{"compound": "cyclo-CH2CH2CH2CHCHCH_ads at the Mo(111) surface", "method": "rev-vdW-DF2", "net Bader charge on the adsorbate [e]": -0.80, "work function change on adsorption (one adsorbate per 1.2 nm²) [eV]": -0.54, "highest harmonic wavenumber of the adsorbate [cm-1]": 2967}
{"compound": "cuprite (red copper oxide)", "system": "Sn interstitial migration, path: the lowest for long-range travel, charge +2", "method": "PBEsol", "remark": "a rival form or path lies close; not checked against measurements", "migration volume (positive if pressure raises the barrier) [Å³]": -9.2, "slope of the migration barrier with tensile biaxial strain in the (001) plane (minimum over orientations) [meV/%]": -56, "slope of the migration barrier with tensile biaxial strain in the (001) plane (maximum over orientations) [meV/%]": 64, "slope of the migration barrier with tensile strain under uniaxial stress along [110] (minimum over orientations) [meV/%]": -68, "slope of the migration barrier with tensile strain under uniaxial stress along [110] (maximum over orientations) [meV/%]": 51}
{"compound": "reaction BH2I(g) + e⁻ → BHI⁺(g) + H⁻(g) + e⁻", "method": "CCSD(T)//ωB97X-D3(BJ)", "remark": "not checked against measurements", "thermochemical threshold energy at 0 K [eV]": 10.92}
{"compound": "reaction Ru(CH2CHCHCH2)(PhEt)(g) + 12 HCOOH(g) → Ru(s) + 24 CO(g) + 20 H2(g)", "system": "PhEt: ethylbenzene", "method": "RPBE//rev-vdW-DF2", "remark": "this method missed its lab check, putting depositions too far uphill", "electronic reaction energy [eV]": 24.99, "reaction free energy with each gas at 1 bar (200 °C) [eV]": -0.73, "reaction free energy with each gas at 1 bar (300 °C) [eV]": -5.01, "reaction free energy with each gas at 1 bar (400 °C) [eV]": -9.32}
{"compound": "gas-phase reaction VO(OiPr)3 → VO(OH)(OiPr)2 + propene", "method": "transition-state theory on CCSD(T)//PBE0-D3(BJ)", "remark": "not checked against measurements", "log10 of the high-pressure rate constant in s⁻¹ (200 °C)": -12.7, "log10 of the high-pressure rate constant in s⁻¹ (300 °C)": -8.0, "log10 of the high-pressure rate constant in s⁻¹ (400 °C)": -4.6}
{"compound": "isolated neutral Br–Nb atom pair", "system": "lowest state found, head-on (180° c.m. scattering), c.m. energies", "method": "scalar-relativistic CCSD(T)", "remark": "not checked against measurements; less sure, as one determinant describes the pair poorly", "distance of closest approach (at 1 eV) [Å]": 1.852, "distance of closest approach (at 3 eV) [Å]": 1.781, "distance of closest approach (at 10 eV) [Å]": 1.627}
{"compound": "the reactant complex of the gas-phase protolysis Al(CH3)2Cl + HN(CH3)2 → Al(N(CH3)2)(CH3)2 + HCl", "system": "singlet", "method": "ωB97X-D3(BJ)", "entropy at 298 K and 1 bar relative to the separated reactants [J/(mol K)]": -176.7, "total Hirshfeld charge on the first reactant's atoms [e]": -0.34}
{"compound": "SrCu4As2", "space_group": "R-3m", "system": "r2SCAN structure", "method": "LAK + Boltzmann transport with a constant mean free path", "remark": "the same calculation in r2SCAN missed its lab check", "apparent carrier density from the size of the mean Hall coefficient at 295 K [×10²² cm⁻³]": 0.903, "Hall mobility at 295 K per nm of mean free path [cm²/(V s)]": 2.03}
{"compound": "B_Al at the 180° (21-30) domain wall in wurtzite AlN", "system": "IDB* with kinks every 2½ cells, wall stepping by motion of these kinks, -2% biaxial strain perpendicular to the polar axis, charge state 0, one defect per 81 Å² of wall area", "method": "HSE06 on r2SCAN+rVV10 geometries", "remark": "not checked against measurements", "barrier for the wall to step through the defect (easier direction) [eV]": 0.877, "barrier for the wall to step through the defect (harder direction) [eV]": 0.882, "highest overall climb for the wall to pass the defect (easier direction) [eV]": 1.545, "highest overall climb for the wall to pass the defect (harder direction) [eV]": 1.545, "barrier for the same area of wall without the defect [eV]": 1.235}
{"compound": "amorphous InGaZnO4 generated with a cooling rate of 270 K/ps", "system": "O atom (bonded to 2 In and 1 Ga; 3.76 Å from the defect) at an O vacancy (charge +2; the missing O was bonded to 2 In, 1 Ga and 1 Zn; nearest metals In at 2.3 Å, Zn at 2.5 Å, In at 3.0 Å, Ga at 3.3 Å and Ga at 3.4 Å)", "method": "LAK on r2SCAN geometries", "remark": "such values missed their lab check; a learned potential made the glass; includes a lasting rearrangement of the glass", "quadrupole coupling C_Q of ¹⁷O [MHz]": 4.66}
{"compound": "TaF5 adsorbed on α-cristobalite SiO2(101) with 4.9 × 10¹⁴ single silanols per cm²", "system": "undissociated, 0.61 molecules/nm²", "method": "ωB97M-V//r2SCAN+rVV10", "remark": "the same calculation in r2SCAN+rVV10 missed its lab check; counts from the monomer, though the vapour can be largely dimers", "adsorption energy (negative if bound) [eV]": -1.35}
{"compound": "AlH2(Me-amd) adsorbed on Al-terminated RuAl(100)", "system": "Me-amd: N,N'-dimethylacetamidinate", "method": "rev-vdW-DF2", "C-C bond length within the adsorbate [Å]": 1.50, "longest Al-H bond length within the adsorbate [Å]": 1.73}